{"formula": "Si(111) with a full layer of H, one on each top Si atom", "case": "etch step (*Si)Si(OH)3 + H2O(g) → *SiH + Si(OH)4(g) (H2O breaking the last Si-Si back bond), 1.15 nm² cell", "xc": "transition-state theory on rev-vdW-DF2//r2SCAN+rVV10", "remark": "r2SCAN+rVV10 missed its lab check on barriers; the reference surface relaxed to a lower form", "log10 of the rate of crossing the barrier in s⁻¹ (from the gas at 1 Torr, per free site, 25 °C)": -15.0, "log10 of the rate of crossing the barrier in s⁻¹ (from the gas at 1 Torr, per free site, 250 °C)": -7.8, "log10 of the rate of crossing the barrier in s⁻¹ (from the gas at 1 Torr, per free site, 600 °C)": -3.8, "log10 of the rate constant of crossing the barrier in s⁻¹ (from the adsorbed state, 25 °C)": -11.0, "log10 of the rate constant of crossing the barrier in s⁻¹ (from the adsorbed state, 250 °C)": -1.1, "log10 of the rate constant of crossing the barrier in s⁻¹ (from the adsorbed state, 600 °C)": 4.2}
{"formula": "amorphous SiO2 with 4.1 Si-CH3 per nm²", "case": "etch step (*O)3Si(CH3) + HF(g) → (*O)3SiF + CH4(g) (HF replacing CH3), at a site where one Si atom starts bonded to O at 1.62, O at 1.64, O at 1.67, C at 1.85 Å, 1.45 nm² cell", "xc": "transition-state theory on r2SCAN+rVV10", "remark": "this method missed its lab check on barriers; may include the release of crowding strain; one patch of a glass that a learned potential made; one site of one small amorphous model", "log10 of the rate of crossing the barrier in s⁻¹ (from the gas at 1 Torr, per free site, 25 °C)": -19.5, "log10 of the rate of crossing the barrier in s⁻¹ (from the gas at 1 Torr, per free site, 250 °C)": -10.2, "log10 of the rate of crossing the barrier in s⁻¹ (from the gas at 1 Torr, per free site, 600 °C)": -5.2, "log10 of the rate constant of crossing the barrier in s⁻¹ (from the adsorbed state, 25 °C)": -16.6, "log10 of the rate constant of crossing the barrier in s⁻¹ (from the adsorbed state, 250 °C)": -4.6, "log10 of the rate constant of crossing the barrier in s⁻¹ (from the adsorbed state, 600 °C)": 1.8}